Simulation summary

compound	case	method	remark	deformation energy of the surface [eV]	deformation energy of the adsorbate [eV]	interaction energy of the deformed adsorbate and surface [eV]	nonlocal dispersion term of the adsorption energy [eV]
hexafluorobutadiene adsorbed on bare NiAl(110)	intact molecule, surface coverage 1.08 nm^-2	r²SCAN+rVV10	at best metastable, as a reacted form is lower in r2SCAN+rVV10	0.00	0.06	-0.57	-0.37